{"formula": "Cs2TlAlF6", "sg": "Fm-3m", "xc": "DFT-PBE", "formation energy [eV per atom]": -2.94}
{"formula": "Pt7Ga3", "sg": "Pmc21", "xc": "DFT-PBE", "formation energy [eV per atom]": -0.48}
{"formula": "zirconium(II) bromide", "sg": "P-1", "xc": "r2SCAN+rVV10", "formation energy [eV per atom]": -1.46, "lab value": "ZrBr2 (phase not stated): formation enthalpy = -404.6 kJ/mol"}
{"formula": "ReO2", "sg": "Pbcn", "case": "no spin", "xc": "DFT-r2SCAN", "formation energy [eV per atom]": -1.64, "lab value": "ReO2 (orthorhombic, Pbcn): formation enthalpy = -449 kJ/mol, or -1.55 eV/atom (298 K)"}
{"formula": "SrNi5Sn3", "sg": "Cmcm", "xc": "DFT-r2SCAN", "formation energy [eV per atom]": -0.23}
{"formula": "Ni6Ge2P", "sg": "I4/mmm", "xc": "DFT-r2SCAN", "formation energy [eV per atom]": -0.28}
{"formula": "LaZnSn", "sg": "P63/mmc", "xc": "DFT-r2SCAN", "formation energy [eV per atom]": -0.77}
{"formula": "Ba2SrMoO6", "sg": "Fm-3m", "xc": "DFT-PBE", "formation energy [eV per atom]": -2.60}
{"formula": "Na2BeSnSe4", "sg": "C2", "xc": "r2SCAN+rVV10", "formation energy [eV per atom]": -0.91}
{"formula": "Tl2HfI6", "sg": "Fm-3m", "xc": "HSEsol", "formation energy [eV per atom]": -0.86}
{"formula": "Nb5Rh3C", "sg": "P63/mcm", "xc": "DFT-r2SCAN", "formation energy [eV per atom]": -0.44}
{"formula": "AlCr2VO6", "sg": "R3", "xc": "r2SCAN+U", "formation energy [eV per atom]": -2.65}
{"formula": "Rb2SrP4O12", "sg": "I-4", "xc": "DFT-HSE06", "formation energy [eV per atom]": -2.50}
{"formula": "ScRu2In", "sg": "Fm-3m", "xc": "DFT-r2SCAN", "formation energy [eV per atom]": -0.30}
{"formula": "CdHfBr6", "sg": "R3", "xc": "HSE06+D3", "formation energy [eV per atom]": -1.32}
{"formula": "Tl3Hg2Sc2F11", "sg": "C2/m", "case": "ISPIN = 1", "xc": "r2SCAN+rVV10", "formation energy [eV per atom]": -2.82}
{"formula": "Rh6Sn4B", "sg": "P-6m2", "xc": "DFT-r2SCAN", "formation energy [eV per atom]": -0.29}
{"formula": "Au2NbSe2", "sg": "Pm", "case": "ISPIN = 1", "xc": "DFT-r2SCAN", "formation energy [eV per atom]": -0.47}
{"formula": "VRhPd2", "sg": "P4/mmm", "xc": "DFT-r2SCAN", "formation energy [eV per atom]": -0.26}
{"formula": "YBiTeS2", "sg": "P3m1", "xc": "r2SCAN+rVV10", "formation energy [eV per atom]": -1.32}
{"formula": "Ca2Ni5O12", "sg": "P-1", "xc": "r2SCAN+U", "formation energy [eV per atom]": -1.32}
{"formula": "PaTi2Si2C", "sg": "P4/mmm", "xc": "DFT-r2SCAN", "formation energy [eV per atom]": -0.76}
{"formula": "sulphur", "sg": "R-3", "xc": "rev-vdW-DF2", "formation energy [eV per atom]": 0.03, "lab value": "S (monoclinic, P21/c): formation enthalpy = 0.297 kJ/mol (298 K, relative to rhombic sulfur)"}
{"formula": "Sc2NiSi2", "sg": "C2/m", "xc": "DFT-PBE", "formation energy [eV per atom]": -0.87}